Compound	Symmetry	Case	Method	Remark	Result
reaction Ni(Me-amd)2(g) + [Al(CH3)2Cl]2(g) → NiAl(s) + Al(Me-amd)Cl2(g) + CH3NC(CH3)NCH2(g) + 1/2 H2(g) + 4 CH3(g)	-	Me-amd: N,N'-dimethylacetamidinate	optB88-vdW//rev-vdW-DF2	this method missed its lab check, putting depositions too far uphill	electronic energy change of the reaction, ΔE 6.22 eV; reaction Gibbs energy at 200 °C with all gaseous species at partial pressures of 1 bar 2.57 eV; reaction Gibbs energy at 300 °C with all gaseous species at partial pressures of 1 bar 1.92 eV; reaction Gibbs energy at 400 °C with all gaseous species at partial pressures of 1 bar 1.28 eV
Ru diffusion along the Σ3 (112)[1-10] symmetric tilt grain boundary in fcc Cu	-	-	PBEsol	the same calculation in r2SCAN missed its lab check	relative stability of substitutional Ru (energy above the lowest-energy Ru state there) 0.00 eV; relative energy of the substitutional Ru–vacancy pair on Cu sites, referenced to the most stable Ru state there 0.82 eV; energy of interstitial or interstitialcy Ru above the most favourable Ru configuration there 1.31 eV
reaction Al(N(CH3)2)3* → Al(N(CH3)2)2* + N(CH3)2* on Al-terminated θ-CuAl2(001) precovered with 8.2 Cl per nm²	-	simulation cell of 1.83 nm² in the surface plane	RPBE//rev-vdW-DF2	the surface itself rearranges; the layer rearranges into a higher form than its reference, and a lower one may exist; getting through the layer probably has a higher barrier; only an estimate, as no saddle converged; it binds differently on the clean surface	difference in gas-referenced transition-state energy between the covered and clean surfaces (covered − clean) 4.02 eV
reaction MoCp2Cl2* → MoCp2Cl* + Cl* on Mo(110) precovered with 1.7 (Cp) per nm²	-	simulation cell of 1.75 nm² in the surface plane	harmonic transition-state theory on optB88-vdW//rev-vdW-DF2	the same calculation in rev-vdW-DF2 missed its lab check on clean surfaces' barriers; the path may rise further; any barrier to entering the layer is left out; only an estimate, as no saddle converged; may be too fast, as any rise to the separated fragments isn't counted; further bonds break past the saddle	log10(s_r) at 300 °C, with s_r the reactive sticking coefficient without blocking by the layer 0.0
low quartz (silicon dioxide)	-	Zr-B pair (Zr_{Si}–B_{Si}), charge 0, spin 1/2, about C1 symmetry, nucleus: Si with 4 O at 1.60 to 1.64 Å, 3.01 Å from the atom with the most spin	r²SCAN on HSE06 geometries	-	net unpaired spin inside the atomic Voronoi polyhedron -0.001 electrons
(110)-oriented silicon passivated with one hydrogen atom on each topmost atom	-	ordered monolayer of the alkyne C10H18 (Si-H* + R-C≡CH → Si-CH=CHR*, R = octyl)	r²SCAN+rVV10 on rev-vdW-DF2 geometries	not checked against measurements; a small difference, which magnifies errors	differential reaction energy per molecule from 3.19 to 4.79 molecules/nm² (negative = favorable) -2.6 eV
4H-carborundum	-	S incorporated on the C sublattice, 4H polytype, charge +1, spin 1/2, on the hexagonal site of C, about Cs symmetry, nucleus: Si with 3 C at 1.84 Å and 1 S at 2.31 Å, with the most spin	PBEsol on HSE06 geometries	-	net unpaired spin inside the atomic Voronoi polyhedron 0.179 electrons
α-AlF3(01-12) at its sixfold-coordinated site	-	ligand transfer F* + AlCl(CH3)2 → CH3* + AlFCl(CH3), which hands CH3 to a top Al atom (originally bonded to 6 F; already with 2 CH3 in place of as many F), lateral cell area of 1.92 nm²	RPBE//r²SCAN+rVV10	r2SCAN+rVV10 missed its lab check on barriers; a higher saddle may lie on the way; a lower path may exist; other bonds change too; the barrier may be largely the molecule's release from another site	barrier height measured from the adsorbed state 1.22 eV; E_TS − E_separated reactants 0.34 eV; backward barrier from an intermediate 0.52 eV; overall barrier height with desorption, max(E_j − E_i) for state j after state i 1.47 eV
clean Cu2O(111)	-	F atom (bonded to C; one of 6 alike) of intact adsorbed hexafluoroacetylacetone (enol), coverage 0.81 × 10¹⁴ cm⁻²	r²SCAN ΔSCF on r²SCAN+rVV10 geometries	not checked against measurements; another termination may be more stable; the surface is metastable, as it has a lower form; includes a rearrangement of the slab; at best metastable, as a reacted form is lower	initial-state part of the F 1s shift (relative to F bonded to C in gaseous Hhfac, a mean over 6 such atoms) -0.24 eV
zirconium orthosilicate	I4_1/amd, no. 141	vacancy-F pair (V_{O}–F_{O}), net charge -2, electron spin 1/2, roughly Cs local symmetry	DD-PBE0 on HSE06 geometries	-	summed spin population Σρ(F) 0.00 electrons; summed spin population Σρ(O) 0.24 electrons; summed spin population Σρ(Si) 0.18 electrons; summed spin population Σρ(Zr) 0.59 electrons
reaction HfH(cyclo[CCHCHCHCH])CpCl* → HfHCpCl* + cyclo[CCHCHCHCH]* on Hf/N-terminated HfN(100)	-	-	harmonic transition-state theory on rev-vdW-DF2	this method missed its lab check on barriers	200 °C forward rate constant, log10(k/s⁻¹) -3.8; 300 °C forward rate constant, log10(k/s⁻¹) -0.9; 400 °C forward rate constant, log10(k/s⁻¹) 1.2; log10 of the reverse rate constant in s⁻¹ at 300 °C, per site at unit coverages 4.1
splitting of Zn(C2H5)2* into co-products Zn(C2H5)* and C2H5* on the (0001) face of cobalt	-	-	RPBE//rev-vdW-DF2	it probably has a faster way to split; no saddle, as the path falls straight to the products; a reactant or product has no intact minimum	maximum energy along the proposed reaction path, relative to the gas-phase reactant 0.77 eV
c-boron nitride	-	Cr incorporated on the B sublattice, charge 0, spin 3/2, about C2v symmetry, nucleus: N with 4 B at 1.53 to 1.57 Å, 3.99 Å from the atom with the most spin, mean of 2 alike	r²SCAN on HSE06 geometries	in a test radical the isotropic part was over 25% off the all-electron value	isotropic ¹⁴N hfcc 2.44 MHz; ¹⁴N dipolar HFCC A_dip (A∥ = A_iso + 2A_dip) 0.28 MHz
isolated slab of 8 cation layers cleaved from bulk Fm-3m fluorite CeO2 parallel to (110)	-	2 NH3 adsorbed on each surface per 42 Å² cell	one-shot HSE06 on r²SCAN+rVV10 orbitals and geometries	not checked against measurements; sensitive to the arrangement of H; one-shot gaps come out too wide in this compound; the k-mesh can miss a band edge	depth of the bulk conduction band minimum below the mean vacuum level of the two faces 0.55 eV
amorphous oxide with a metal composition of In:Ga:Zn = 2:1:2	-	In atom (neighbours O at 2.05, 2.17, 2.17 and 2.28 Å; H at 1.77 Å; nearest metal Zn at 2.99 Å; 1.77 Å from the defect) at an O vacancy with one H 2.2 Å away (charge -1; as H on metal; the missing O was bonded to 3 In and 1 Ga; the metals nearest to the vacant site are Ga at 1.6 Å, In at 2.2 Å, In at 2.5 Å, In at 2.5 Å and Ga at 3.4 Å)	HSE06 ΔSCF on r²SCAN geometries	not checked against measurements; a learned potential made the glass; it may ionize in a larger cell; metals trap two of the electrons, and in HSE06 such forms are almost never as stable as charge +1; without the cell's charged background, about 0.2 eV higher per unit of positive charge	XPS chemical shift ΔE_b of the In 3d level relative to its mean in the defect-free film -0.10 eV
wurtzite aluminium nitride	-	Fe incorporated on the Al sublattice, charge -1, spin 2, about Cs symmetry, nucleus: Al with 4 N at 1.84 to 1.91 Å, 3.13 Å from the atom with the most spin, mean of 2 alike	PBEsol on HSE06 geometries	not a gapped ground state in this method; the isotropic part lacks core polarization	²⁷Al Fermi contact coupling A_iso 2.56 MHz; ²⁷Al anisotropic hyperfine constant b (A∥ = a + 2b) 0.57 MHz
hydroxylated hexagonal La2O3(0001), with 10.0 OH per nm²	-	F atom (in ClF, which has no bond to the surface; bonded to Cl) of reacted ClF3 (split into ClF2 (on La) and F (on La)), coverage 0.83 per nm²	r²SCAN ΔSCF on r²SCAN+rVV10 geometries	not checked against measurements; one of several forms of this termination; the surface is metastable, as it has a lower form; other products may be lower	initial-state contribution to the F 1s XPS shift relative to F bonded to Cl in the isolated ClF3 molecule, averaged over 3 such atoms -2.86 eV
Si–N bond-breaking reaction between OH⁻ and a cluster mimicking silicon nitride (SiF3-NHSiH3) under aqueous conditions	-	explicit solvation by 4 further H2O, 1 mol dm⁻³ etchant, by an associative mechanism	ωB97M-V/SMD//B3LYP-D4	this method missed its lab check; in ωB97M-V/SMD it lies below a neighboring minimum, so is no barrier from that side	ΔG(separated reactants → H-transfer TS3) at 25 °C -25.3 kJ/mol; G_rel of the 4th TS (Si–N bond-breaking step, 25 °C, separated reactants as reference) -42.9 kJ/mol
MgO	Fm-3m	Li on Mg's site next to Ti on Mg's site, in its lowest form at each charge	DD-r²SCAN	not checked against measurements	(0/1−) charge transition level above the VBM 6.43 eV; pressure coefficient of the (0/-1) charge transition level with respect to the valence band edge 21 meV/GPa; linear pressure coefficient of E_CBM − ε(0/-1) 44 meV/GPa
rhodium monosilicide	Pnma, no. 62	Cu diffusion by exchange with a vacancy, Si-site species + V_Si pair, cell setting b < a < c, chemical-potential range cut off by elemental precipitation or spontaneous vacancies, stability against other compounds not imposed	r²SCAN	this method missed its lab check; diffusion in real samples may be far faster	activation energy of diffusion with equilibrium vacancies, Rh-rich 1.70 eV; activation energy of diffusion with equilibrium vacancies, Si-rich 3.40 eV
monoclinic hafnium dioxide	-	P incorporated on the O sublattice, O_3c site, off-site P, defect charge -1, scattering by carriers omitted, directional average	HSE06 (partly with r²SCAN force constants) + T-matrix and Boltzmann transport	the same calculation in r2SCAN missed its lab check on dopants that give free carriers; the defect's scattering is probably a little low; the host's anharmonic force constants fit less well than usual	concentration of defects at which the phonon thermal conductivity at 300 K falls by 10% 3.1e+19 cm⁻³; concentration of defects at which the phonon thermal conductivity at 300 K falls by 50% 5e+20 cm⁻³
the sublimation Al3(CH2SiMe3)6H3(s) → Al3(CH2SiMe3)6H3(g) (CH2SiMe3 has SMILES C[Si](C)(C)[CH2-])	-	molecular crystal, space group P21/c, 4 formula units per primitive cell, an ordered model of a disordered crystal	r²SCAN+rVV10//rev-vdW-DF2	the same calculation in rev-vdW-DF2 missed its lab check on differences between like compounds	vibrationless sublimation energy Δ_subE at 0 K 160.3 kJ/mol; ΔH_sub(298 K) estimated as ΔE_static − 2RT 155.4 kJ/mol
W(110) (clean surface)	-	surface W atom (bonded to H and 10 W; 0.1 Å below the adsorbate-free surface's top heavy atom) beside the adsorbed product of the step Ta(NMe2)5 → Ta(NMe2)4* + NMe2*, coverage 0.88 × 10¹⁴ cm⁻²	PBEsol ΔSCF on r²SCAN+rVV10 geometries	its lab check passed, but had no case like this; the product may have lower forms	W 4f7/2 binding energy (referenced to the Fermi level, calibrated to one measured line) 31.06 eV; binding energy offset of the tungsten 4f7/2 photoemission peak from the substrate's own peak -0.33 eV
clean Si0.5Ge0.5(100)-p(2×2) surface with buckled dimers	-	one impact of a neutral 35 eV Ar atom, incident along the normal, aimed at a point 0.1 Å from the highest atom, which is Ge, on a line that passes 0.09 Å from Ge at the top and 1.84 Å from Ge 1.7 Å below the top, slab at 0 K, at the moment of the greatest force on the projectile	r²SCAN+rVV10 on r²SCAN geometries	not checked against measurements; one trajectory, not a mean	relative potential energy (reference: substrate at rest, projectile far from the surface) 22.09 eV